an O vacancy near the interface of amorphous Al2O3 on amorphous InGaZn4O7, 0.7 Å into the amorphous Al2O3 from interface 1, at a site bonded to 2 Al + 1 Zn, Fermi level at the VBM of amorphous InGaZn4O7, against O2 molecules
functional: r2SCAN
remark: one site in one model; includes a wider rearrangement of the stack; not checked against measurements
ΔH_f (q = +1): 4.17 eV
ΔH_f (q = 0): 5.74 eV

atomic H adsorbed on Rh(111) precovered with 2.5 acac per nm², 1.57 nm² cell, acac: acetylacetonate
functional: r²SCAN+rVV10//rev-vdW-DF2
remark: the same calculation in rev-vdW-DF2 missed its lab check on clean surfaces; the slab's lower magnetic state isn't used
E_f [reference species: H2(g)]: -0.37 eV

substitutional F at the O site in a-InGaZnO with In:Ga:Zn = 3:1:2, site: O, original coordination: 2 Zn (1.93, 1.94 Å) + 1 In (2.05 Å), Fermi level: CBM, reference states: ½F2 and ½O2
functional: HSE06
remark: a learned potential made the glass; not checked against measurements; one site in one model
charged-state formation energy (q = +1): -1.05 eV

AlH2 adsorbate on γ-phase TiAl(110) with Al termination
functional: rev-vdW-DF2
remark: this method missed its lab check; some starts fell apart, so it may be short-lived
formation energy with respect to solid Al and gas-phase H2: -0.49 eV

Mo(CH3NCH2) adsorbed on the (110) facet of Mo3Si with Si as the terminating layer
functional: RPBE//rev-vdW-DF2
remark: the same calculation in rev-vdW-DF2 missed its lab check
formation energy relative to Mo(s), CH4(g), NH3(g) and H2(g): 3.15 eV

molecular H2 interstitial defect in amorphous InZnO (In/Zn = 1/2), mean over positions adjacent to cavities, electron chemical potential at the CBM, measured from H2 gas
functional: HISS
remark: a learned potential made the glass; not checked against measurements
formation energy of the 0 charge state without dissociation of H2: 0.31 eV

substitutional N at the O site in a-InGaZnO with In:Ga:Zn = 2:1:1, O site originally coordinated by two Zn (1.91, 1.95 Å) and two In (2.18, 2.28 Å), Fermi level at the CBM, relative to ½N2 and ½O2
functional: DD-PBE0
remark: a learned potential made the glass; not checked against measurements, and a related check on crystals missed; one site in one model
charged-state formation energy (q = +1): 6.11 eV
charged-state formation energy (q = -1): 3.72 eV

Co(CH3N(CH3)CH2CHN(CH3)CH3)Cl2 on the mixed Al/Co termination of CoAl(110)
functional: RPBE//rev-vdW-DF2
remark: the same calculation in rev-vdW-DF2 missed its lab check; some starts fell apart, so it may be short-lived
formation energy referenced to solid Co and gas-phase CH4, NH3, HCl and H2: 6.87 eV